Calculated properties

## Ti₄WIn₃ in #123
MACE-MPA-0 (machine-learned potential) results
C44: 72.63 GPa
Poisson's ratio (Voigt–Reuss–Hill average): 0.312
polycrystalline longitudinal sound velocity: 4.715 km s⁻¹
transverse sound velocity vt of the polycrystalline aggregate: 2.465 km s⁻¹
θD^el: 309.8 K

## La₂IrO₅ in #87
r2SCAN results
DOS near EF (about ±0.4 eV): 0.603 states/eV per atom

## GaAl₃BN₅ in #160
TASK results
electron band mass: 0.39 m_e

## SrAg₃ in #194
LDA results
remark: doubtful
DOS near EF (about ±0.2 eV): 0.311 states/eV per atom

## C₁₈H₁₅NO₂ in #4, external pressure of 1.5 GPa
rVV10 results
remark: doubtful
mh* (harmonic average over directions): 4.437 m_e

## Cu₂CdGeS₂Te₂ in #42, +0.75% uniaxial strain parallel to [001]
SOGGA results
volume: 23.1 Å3/atom

## TiPdGe in #187
SCAN results
remark: doubtful: it includes the strain energy of another functional's geometry
formation enthalpy: -0.77 eV per atom

## MnFeCo3Ni3 in Cmmm
SevenNet-l3i5 (machine-learned potential) results
formation enthalpy: -0.03 eV per atom

## Sc₈AsP₃Sb₄ in #139
BEEF-vdW results
remark: doubtful: it includes the strain energy of another functional's geometry
formation enthalpy: -1.06 eV per atom

## Rh₄CuAl₃ in #47, external pressure of 3 GPa
OFR2 results
DOS near EF (about ±0.2 eV): 0.421 states/eV per atom

## CuGePS in #160
SCAN results
remark: doubtful: the gap is so narrow that the bands may be crossed or inverted
calculated direct band gap: 0.016 eV

## Au2NiIn in I4/mmm
SevenNet-l3i5 (machine-learned potential) results
remark: without LO-TO splitting
maximum zone-center phonon frequency (no LO-TO splitting): 164 cm⁻¹